{"formula": "AlGa2Sb3", "sg": "Imm2, No. 44", "xc": "LDA", "V/N [Å³ per atom]": 28.4}